Calculated properties

With r2SCAN+rVV10, we obtain for C4H8ClN5 (P-1) an energy offset between the first and second valence bands of 0.01 eV.

With r²SCAN, we obtain for CsSe2IO8 (C2/m) an energy offset between the first and second valence bands of 0.50 eV.

Calculations on Sn3(PO4)2 (P21/c) with r²SCAN yield an energy offset between the first and second valence bands of 0.00 eV.

With r²SCAN, we obtain for TlV3O8 (P21/m) an energy offset between the first and second valence bands of 0.16 eV.

Calculations on Rb2YIO6 (R-3m) with r²SCAN yield an energy offset between the first and second valence bands of 0.38 eV.

Calculations on CH4N4O2 (Fdd2) with r2SCAN+rVV10 yield an energy offset between the first and second valence bands of 0.00 eV.

With r2SCAN+rVV10, we obtain for K2NdHoTe4 (P2/m) an energy offset between the first and second valence bands of 0.00 eV.

With r2SCAN+rVV10, we obtain for KMgBr2Cl (P21/m) an energy offset between the first and second valence bands of 0.11 eV.

Calculations on Sr3LuRhO6 (R-3c) with r²SCAN yield an energy offset between the first and second valence bands of 0.14 eV.

Calculations on C5H7N5O2S (P21/c) with r2SCAN+rVV10 yield an energy offset between the first and second valence bands of 0.00 eV.

With r²SCAN, we obtain for MgZnPbAs2 (P3m1) an energy offset between the first and second valence bands of 0.76 eV.

With r2SCAN+rVV10, we obtain for CsRbZnBr4 (P21/m) an energy offset between the first and second valence bands of 0.00 eV.